Computed values

Bi4SSe3Te2 [C2/m], nanosheet, thickness 1 layer
functional: PBE+D4
formation energy: -0.33 eV per atom

KNi2S2 (101) surface [I4/mmm], 3.7 Å thick film
functional: r²SCAN
density of states within about 0.2 eV of the Fermi level: 0.309 states/eV per atom
spin polarisation near the Fermi level: 5.55 %
largest spin moment on one atom: 0.375 μB

La3YN4 [Pm-3m]
functional: PET-OMat-S (machine-learned potential)
volume: 17.8 Å³ per atom

HFeSe2 [Pnnm]
functional: PET-OMat-S (machine-learned potential)
bulk modulus: 108 GPa

BaZnF4 (010) surface [Cmc2_1], 14.6 Å thick film
functional: r2SCAN+D3(BJ)-ATM
electron affinity: 2.14 eV

SrSnSe2 [R-3m]
functional: PET-MAD-S 1.6 (machine-learned potential)
volume: 29.4 Å³ per atom

AlNbO4 (010) surface [Cmmm], 12.9 Å thick film
functional: HSE06@PBE
electron affinity: 4.67 eV

Y2Tl5In [I4/mmm], neutral In vacancy, 32-atom cell, from the pure elements
functional: r²SCAN
formation energy: 0.72 eV

ZrTiSe3Te [Pm], nanosheet, thickness 1 layer
functional: DFT-LDA
remark: doubtful: it includes the strain energy of another functional's geometry
formation energy: -1.05 eV per atom

Ga3InN4 (010) surface [Cm], 5.0 Å thick film
functional: GGA-PBE
ionization potential: 5.41 eV

GeMg2Se3 (11-20) surface [P-3m1], 7.9 Å thick film
functional: rSCAN
remark: doubtful: it includes the strain energy of another functional's geometry
surface energy: 0.44 J/m²

CoNiGeSi (110) surface [Pmm2], 4.4 Å thick film
functional: r²SCAN
surface energy: 1.13 J/m²

TiSnSe4 [P2/m], nanosheet, layer count 2
functional: LDA (VWN)
density of states within about 0.2 eV of the Fermi level: 0.232 states/eV per atom

Ag2InGaSe4 [I-4]
functional: GGA-PBE
volume: 27.3 Å³ per atom

SiO2 [I4/mcm], Sb substituting for Si, 1 in 8
functional: r2SCAN+D3(BJ)
lattice constant a: 5.663 Å
lattice constant c: 4.796 Å
mean distance from the doped site to its 4 nearest neighbours: 2.020 Å
change in volume per atom: 3.822 %

TaNbS4 [Cm], nanosheet, layer count 2
functional: GGA-PBE
work function: 6.08 eV